{"formula": "the reaction HfNCl2* + H* → HfNCl* + HCl* on Hf/N-terminated HfN(100)", "xc": "RPBE//rev-vdW-DF2", "remark": "the program warned about an electronic state; freeing the products takes more than this barrier; a much lower path may exist; only an estimate, as no saddle converged; a reactant or product has no intact minimum", "E_a relative to separately adsorbed reactants [eV]": 3.11}
{"formula": "bare CoSi2(111), ending in a Si-Co-Si trilayer", "case": "etch step NF3(g) → F (on 1 Si) + NF2 (near the surface, with no covalent bond to it) (NF3 breaking its N-F bond), 1.10 nm² cell", "xc": "r²SCAN+rVV10", "ZPE(TS) − ZPE(adsorbed state) [eV]": -0.04, "difference in zero-point vibrational energy between the transition state and the separated reactants [eV]": -0.04, "zero-point correction to the adsorption energy before reaction [eV]": 0.01}
{"formula": "pristine ruthenium (0001) substrate", "case": "C atom (bonded to H, C and N, and to Ru of the surface; one of 2 alike) of intact adsorbed 1,3-dimethylimidazol-2-ylidene, coverage 0.99 per nm²", "xc": "PBEsol ΔSCF on r²SCAN+rVV10 geometries", "remark": "not checked against measurements", "core-level C 1s binding-energy shift (relative to C bonded to H, C and N in gaseous IMe, after adding the adsorbate-free surface's work function) [eV]": -0.42}
{"formula": "amorphous indium gallium zinc oxide with an atomic ratio of In:Ga:Zn = 2:1:1", "case": "O atom (bonded to 3 In; to 4 In without the defect; 3.59 Å from the defect) at an O vacancy (charge +2; the missing O was bonded to 1 In and 2 Ga; nearest metals Ga at 2.3 Å, In at 2.5 Å, Ga at 2.6 Å, In at 3.1 Å and In at 3.6 Å)", "xc": "HSE06 on r²SCAN geometries", "remark": "such values missed their lab check; a learned potential made the glass", "C_Q(¹⁷O) [MHz]": 5.29}
{"formula": "bare NiAl(110)", "case": "intact adsorbed Co(CO)3(NO), coverage 1.08 per nm²", "xc": "r²SCAN on r²SCAN+rVV10 geometries", "work function after adsorption [eV]": 5.30}
{"formula": "BaF2(111) facet", "case": "reaction Ba* + 2 F* + CH4(g) → Ba vacancy + BaF(CH3)(g) + HF(g) at a top Ba atom (originally bonded to 7 F), 1.48 nm² cell", "xc": "rev-vdW-DF2//r²SCAN+rVV10", "remark": "r2SCAN+rVV10 missed its lab check on which materials etch", "net reaction energy per atom removed [eV]": 8.34}
{"formula": "transformation of HF plus Ge(SiH3)(OSiH3)3 into GeF(OSiH3)3 plus SiH4 under aqueous conditions", "case": "undissociated molecules at 1 mol/L in pure water, no explicit solvent", "xc": "r²SCAN-D4/SMD//B3LYP-D4", "remark": "checked against only a few measurements; the continuum hydrates HF too weakly", "ΔG of reaction (25 °C) [kJ/mol]": -38.6}
{"formula": "reaction Ti(N(CH3)2)4* + H* → Ti(N(CH3)2)3* + HN(CH3)2* on Si-terminated C49-TiSi2(021) (axes a < c < b)", "xc": "RPBE//rev-vdW-DF2", "remark": "the saddle is only one stage's, and another may be higher; DFT didn't follow the whole path", "E_a relative to separately adsorbed reactants [eV]": 0.49}